Calculated properties

Task: estimate the binary-encounter-Bethe (BEB) theory on G0W0 levels//ωB97X-D3(BJ) result for gaseous BMe2(NHtBu) (name: (tert-butylamino)dimethylborane) (remark: not checked against measurements).
Answer: 70 eV total electron ionisation (EI) cross-section 22.6 Å², 100 eV total electron ionisation (EI) cross-section 21.9 Å², 200 eV total electron ionisation (EI) cross-section 17.2 Å², 500 eV total electron ionisation (EI) cross-section 10.0 Å² and 1000 eV total electron ionisation (EI) cross-section 6.05 Å²